Crystal & Space group & System & Theory & Remark & Result \\
\hline
Co4Ni2Pd3 & Immm & fixed Ir4Ni2Pd3 cell & r2SCAN & - & mean NN distance 2.555 Å; mean Co-site bond distance (CN = 12) 2.679 Å \\
Ba2CuInO3S & P4/nmm & +1.5% shear strain between [110] and [001] & r2SCAN & - & mean NN distance 2.325 Å; shortest O–neighbor distance in the first coordination shell 2.107 Å; maximum distance from O to its first-shell neighbors 2.123 Å \\
L12 Ni3Ge & Pm-3m & fixed Mn3Ge cell & PBEsol & - & mean NN distance 2.541 Å; mean Ni-site bond distance (CN = 12) 2.541 Å \\
NaLaTi2O6 & P4/mmm & +2% biaxial strain in the (100) plane, other dimensions held & r2SCAN & - & mean NN distance 2.112 Å; shortest La–neighbor distance in the first coordination shell 2.683 Å; maximum distance from La to its first-shell neighbors 2.761 Å \\
CsGaTe2 & Ama2 & +0.75% shear strain between [100] and [001] & HSE06 & - & mean NN distance 2.947 Å; shortest Ga–neighbor distance in the first coordination shell 2.625 Å; maximum distance from Ga to its first-shell neighbors 2.646 Å \\
Ag2Cr3NbS8 & R-3m & up-up-down magnetic order & PBEsol & - & mean NN distance 2.393 Å \\
K2PbCd2Te4 & C2/m & +2% uniaxial strain along [100], other dimensions held & HSE06 & - & mean NN distance 3.056 Å; shortest Pb–neighbor distance in the first coordination shell 3.274 Å; maximum distance from Pb to its first-shell neighbors 3.854 Å \\
Fe5Pb & P-3m1 & NM calculation & PBEsol & doubtful & mean NN distance 2.267 Å \\